Computed values

When SiGe₇ [P4̄3m, cubic] (-1% (001) biaxial strain) is calculated with SevenNet-l3i5 (machine-learned potential), the volume is 23.0 Å3/atom.

When NiAs-type titanium(II) selenide [P6₃/mmc, hexagonal] is calculated with DFT-LDA, the N(E) within ~0.2 eV of E_F is 0.608 states/eV per atom and the average Fermi velocity is 2.598 10⁵ m/s.

When WTiO₄ [Cmmm, orthorhombic] (+2% (010) biaxial strain) is calculated with MACE-MPA-0 (machine-learned potential) (remark: doubtful: it relaxed to a cell whose proportions differ from the given one's by over 8%), the elastic strain energy is 11.03 meV atom⁻¹ and the average of the two in-plane principal stresses (tension taken as positive) is 7.448 GPa.

We ran DFT (PBEsol) on zinc(II) sulfide [P3m1, trigonal] and found that its average electron effective mass is 0.18 mₑ. Experiment gives ZnS (phase not stated) an electron mass of 0.28 m_e (300 K).